First-principles data

formula & case & functional & remark & result \\
\hline
clean Cu$_2$O(111) surface & etch step Cl2(g) → 2 Cl (each on 1 Cu), with the surface's Cu-Cu formed, and Cu-Cu and Cu-Cu parted (Cl2 breaking its Cl-Cl bond), cell area 1.24 nm² & r2SCAN+rVV10 & the surface is metastable, as it has a lower form & E$_{HOMO}$ (slab, before reaction, vs. vacuum) -5.20 eV; vacuum-aligned LUMO level of the starting slab -4.31 eV; Δμ$_⊥$ per cell (initial surface → adsorbed products, outward positive) -0.64 e Å \\
α-cristobalite SiO2(101) with 4.9 single silanols per nm² & reaction Sn-O-H* + SiCl4 → Sn-O-SiCl3* + HCl (next cycle's ligand exchange; following O-H* + SnCl4 → O-SnCl3* + HCl and then O-SnCl3* + H2O → O-SnCl2(OH)* + HCl and then O-SnCl2(OH)* + H2O → O-SnCl(OH)2* + HCl and then O-SnCl(OH)2* + H2O → O-Sn(OH)3* + HCl; the grafted Sn is bonded to one O and one OH of the surface), 1.63 nm² cell & r2SCAN+rVV10 & the starting surface has a lower form & pre-reaction HOMO level of the slab relative to E$_{vac}$ -7.86 eV; E$_{LUMO}$ − E$_{vac}$ of the slab before reaction -2.91 eV; outward dipole change Δμ per cell (TS − initial surface) -0.34 e Å \\
H-terminated diamond(100)-(2×1), one H per dimer atom & etch step (*C)2(*CH)CH + CF3(g) → (*C)2(*CH)C• + CHF3(g) (CF3• taking H), cell area 1.01 nm² & r2SCAN+rVV10 & its k-points omit Γ, so the gap may be too wide & E$_{HOMO}$ (slab, before reaction, vs. vacuum) -4.66 eV; vacuum-aligned LUMO level of the starting slab -0.30 eV; highest occupied energy level of the slab relative to vacuum after the reaction step and removal of any gaseous product -4.33 eV \\
β-Si3N4(0001) with 6.0 NH2 and 6.0 NH per nm² & reaction N-AlMe(OiPr)* + N2H4 → N-Al(OiPr)(NHNH2)* + CH4 (co-reactant's ligand exchange; following N-H* + AlMe2(OiPr) → N-AlMe(OiPr)* + CH4; the grafted Al is bonded to one N and two NH2 of the surface), 1.50 nm² cell & r2SCAN+rVV10 & - & pre-reaction HOMO level of the slab relative to E$_{vac}$ -4.58 eV; E$_{LUMO}$ − E$_{vac}$ of the slab before reaction -0.76 eV; highest occupied level of the slab relative to the vacuum level after the reaction and removal of any gaseous product -4.27 eV; E$_{LUMO}$ of the reacted slab vs. vacuum (any gas-phase product removed) -0.59 eV \\
Si$_{0.5}$Ge$_{0.5}$(100)-(2×1):Cl (one Cl per dimer atom) & etch step (*Ge)2(*GeCl)SiCl + Cl2(g) → (*Ge)2SiCl2 + *GeCl2 (Cl2 breaking the Si-Ge dimer bond), central Si with r(Si–Cl) = 2.04 Å and r(Si–Ge) = 2.38, 2.39, 2.46 Å before reaction, scissile bond 2.46 Å, A$_{cell}$ = 1.22 nm² & r2SCAN+rVV10 & its k-points omit Γ, so the gap may be too wide; one random arrangement of the alloy & E$_{HOMO}$ (slab, before reaction, vs. vacuum) -6.30 eV; vacuum-aligned LUMO level of the starting slab -4.82 eV; highest occupied energy level of the slab relative to vacuum after the reaction step and removal of any gaseous product -6.29 eV; E$_{LUMO}$ − E$_{vac}$ of the slab (after the step, any gaseous product desorbed) -4.81 eV \\
hydroxylated α-Al$_2$O$_3$(0001) surface with 15.3 nm⁻² of bridging OH & reaction O-H* + Cu(hfac)(vtms) → O-Cu(vtms)* + Hhfac (first ligand exchange; vtms = vinyltrimethylsilane), cell area 1.37 nm² & r2SCAN+rVV10 & - & pre-reaction HOMO level of the slab relative to E$_{vac}$ -5.57 eV; E$_{LUMO}$ − E$_{vac}$ of the slab before reaction -0.61 eV; highest occupied level of the slab relative to the vacuum level after the reaction and removal of any gaseous product -4.91 eV; E$_{LUMO}$ of the reacted slab vs. vacuum (any gas-phase product removed) -1.22 eV \\
chlorine-passivated Si(100)-2×1 surface with one chlorine atom on each dimer atom & etch step (*Si)2(*SiCl)SiCl → the surface without it + SiCl2(g) (SiCl2 leaving, with its neighbour's Cl; doped with P; P in place of a subsurface Si, two bonds from the site), cell area 1.18 nm² & r2SCAN+rVV10 & for the first to leave a perfect terrace; for very heavy doping, and the dopant's effect is uncertain by about 0.1 eV; its k-points omit Γ, so the gap may be too wide & highest occupied energy level of the slab relative to vacuum after the reaction step and removal of any gaseous product -5.59 eV; E$_{LUMO}$ − E$_{vac}$ of the slab (after the step, any gaseous product desorbed) -5.08 eV \\
amorphous Si2N2O with 1.7 NH2, 3.4 OH and 3.4 NH per nm² & etch step (*N)(*O)2Si(OH) + H2O(g) → (*N)(*O)Si(OH)2 + *OH (H2O breaking the Si-O back bond, with a neighbouring group of the surface as the proton's relay), at the Si that starts bonded to O at 1.62, O at 1.63, O at 1.63 and N at 1.71 Å, whose 1.63 Å bond breaks, 1.18 nm² cell & r2SCAN+rVV10 & one patch of a glass that a learned potential made; one site of one small amorphous model; the surface is metastable, as it has a lower form & E$_{HOMO}$ (slab, before reaction, vs. vacuum) -5.75 eV; vacuum-aligned LUMO level of the starting slab -1.30 eV \\
Ge(100)-(2×1), with one H on each dimer atom & etch step F2(g) → F (on a further Ge) + F (on the site's own Ge), with none of the surface's bonds parted, though Ge-Ge is stretched to 3.0 Å (the first reaction of F2 near the Ge-Ge back bond of (*Ge)2(*GeH)GeH), 1.28 nm² cell & r2SCAN+rVV10 & its k-points omit Γ, so the gap may be too wide & E$_{HOMO}$ (slab, before reaction, vs. vacuum) -4.93 eV; vacuum-aligned LUMO level of the starting slab -3.54 eV \\
clean GaAs(110) surface & etch step (*As)2(*AsH)GaBr → the surface without it + GaBr(g) (GaBr leaving; once the site has reacted with 1 HBr), cell area 1.35 nm² & r2SCAN+rVV10 & its k-points omit Γ, so the gap may be too wide & E$_{HOMO}$ (slab, before reaction, vs. vacuum) -5.76 eV; vacuum-aligned LUMO level of the starting slab -4.07 eV; highest occupied energy level of the slab relative to vacuum after the reaction step and removal of any gaseous product -5.48 eV; E$_{LUMO}$ − E$_{vac}$ of the slab (after the step, any gaseous product desorbed) -4.13 eV \\
bare bixbyite Y2O3(111) & etch step *Y + *OH + HBr(g) → *Y-Br + H2O(g) (HBr turning OH into H2O; once the site has reacted with 1 HBr), 1.94 nm² cell & r2SCAN+rVV10 & - & E$_{HOMO}$ (slab, before reaction, vs. vacuum) -5.81 eV; vacuum-aligned LUMO level of the starting slab -2.29 eV; dipole change Δμ per cell along the outward surface normal (TS minus starting surface) -0.43 e Å \\
hydroxylated monoclinic ZrO$_2$(001) with 7.5 bridging OH per nm² & etch step *Zr + *OH + HI(g) → *Zr-I + H2O(g) (HI turning OH into H2O), cell area 1.07 nm² & r2SCAN+rVV10 & - & E$_{HOMO}$ (slab, before reaction, vs. vacuum) -7.10 eV; vacuum-aligned LUMO level of the starting slab -2.71 eV; dipole change Δμ per cell along the outward surface normal (TS minus starting surface) -0.13 e Å \\